Simulation summary

| crystal | space group | functional | remark | magnetic moment per atom [Bohr magnetons per atom] |
|---|---|---|---|---|
| AlNNb2 | P63/mmc | r2SCAN | - | 0.00 |
| IMg2Sb | I-42d | PBEsol | - | 0.00 |
| Ba2BiInS5 | Cmc21 | r²SCAN+rVV10 | - | 0.00 |
| Ga2Mo | I4/mmm | r2SCAN | - | 0.00 |
| Cl4Cu4Se | I-4 | r²SCAN+rVV10 | the magnetic order is undecided | 0.14 |
| Cs2CrSnCl6 | I4/mmm | HSE06 | - | 0.40 |
| As2BaInLi | Cmc21 | HSE06 | - | 0.00 |
| SiTaTe | P4/nmm | r²SCAN+rVV10 | - | 0.00 |
| rubidium triborate | C2 | r2SCAN | - | 0.00 |
| Li2N2Th | P-3m1 | r²SCAN+rVV10 | - | 0.00 |
| GaITe | P3m1 | r²SCAN+rVV10 | - | 0.00 |
| H4Li4Rh | I4/m | r²SCAN+rVV10 | - | 0.00 |